clean GaAs(001)-β2(2×4), reaction Zn(CH3)2(g) → ZnCH3* + CH3* (dissociative adsorption) at the two atoms of one dimer (bare As and bare As), the dimer is a top one, 2.55 nm² cell by r2SCAN+rVV10 => d(Zn–As) at the TS (bond formed) 2.40 angstrom, d(C–As) at the TS (bond formed) 2.31 angstrom, d(Zn–C) at the TS (bond cleaved) 2.29 angstrom, lower bound on the TS imaginary frequency 178 cm^-1